N2H4 adsorbed on Mo(110) precovered with 1.1 C6H6 per nm², 1.75 nm² cell
functional: r2SCAN+rVV10//rev-vdW-DF2
remark: the same calculation in rev-vdW-DF2 missed its lab check on clean surfaces; the clean surface's cell may differ in width
E_ads − E_ads(clean surface), positive if weaker: 0.26 eV

Ir(MeCp)(cod) adsorbed on Ir(211) precovered with 5.5 H per nm², 1.82 nm² cell, cod: 1,5-cyclooctadiene
functional: RPBE//rev-vdW-DF2
remark: the same calculation in rev-vdW-DF2 missed its lab check on clean surfaces; an adsorbate's ring lies on the surface, and has nearly left its metal; it binds differently on the clean surface
E_ads − E_ads(clean surface), positive if weaker: 1.28 eV

H adatom added to Co/Si-terminated CoSi(100) precovered with H at 10.2 nm⁻², 1.56 nm² surface supercell
functional: rev-vdW-DF2
remark: this method missed its lab check on clean surfaces; the clean surface's cell may differ in width
E_ads − E_ads(clean surface), positive if weaker: 0.23 eV

adsorbed (CH₃)₃CNH₂ on Ru(0001) bearing 1.3 preadsorbed 2,3-dimethylbutadiene (dmbd) molecules per nm², 1.59 nm² cell, dmbd: 2,3-dimethylbutadiene
functional: RPBE//rev-vdW-DF2
remark: the same calculation in rev-vdW-DF2 missed its lab check on clean surfaces; the clean surface's cell may differ in width
E_ads − E_ads(clean surface), positive if weaker: 0.18 eV

SiHI2 adsorbed on Si-terminated Mo3Si(110) precovered with 8.9 Cl per nm², 1.35 nm² cell
functional: optB88-vdW//rev-vdW-DF2
remark: the same calculation in rev-vdW-DF2 missed its lab check on clean surfaces; the surface itself rearranges; an adsorbed state may be short-lived
E_ads − E_ads(clean surface), positive if weaker: 2.46 eV

atomic I adsorbed on Si-terminated C54-TiSi2(111) precovered with 1.7 C6H6 per nm², 1.82 nm² surface supercell
functional: optB88-vdW//rev-vdW-DF2
remark: the same calculation in rev-vdW-DF2 missed its lab check on clean surfaces; the clean surface's cell may differ in width
E_ads − E_ads(clean surface), positive if weaker: -0.17 eV

CO₂(ads) on CO-precovered Rh(211) with a CO areal density of 9.4 × 10^14 cm⁻², 1.07 nm² surface supercell
functional: RPBE//rev-vdW-DF2
remark: the same calculation in rev-vdW-DF2 missed its lab check on clean surfaces; it binds differently on the clean surface
E_ads − E_ads(clean surface), positive if weaker: -0.16 eV

Ru(Me-amd)2(CO)2 adsorbed on Al-terminated RuAl(100) precovered with 22.3 Ru per nm², 1.61 nm² cell, Me-amd: N,N'-dimethylacetamidinate
functional: optB88-vdW//rev-vdW-DF2
remark: the same calculation in rev-vdW-DF2 missed its lab check on clean surfaces; an adsorbed state may be short-lived; the search may have missed a lower arrangement of the layer; it binds differently on the clean surface
E_ads − E_ads(clean surface), positive if weaker: -4.11 eV